Calculated properties

La4RuZn2 (space group C2/m, no. 12), cobalt on the ruthenium site (CoRu), 1/4 substitution by r²SCAN => length of lattice vector a 11.65 Å, b-axis lattice constant 5.275 Å, unit-cell parameter c 7.886 Å, average nearest-neighbor distance at the 8-coordinate dopant site 2.874 Å, change in cell volume per atom -0.590 %
BaCoGa4 (space group Pmma), Ni substituting for Co, 1 in 4 by r²SCAN => length of lattice vector a 7.753 Å, b-axis lattice constant 4.006 Å, unit-cell parameter c 7.772 Å, average nearest-neighbor distance at the 8-coordinate dopant site 2.508 Å, change in cell volume per atom 0.207 %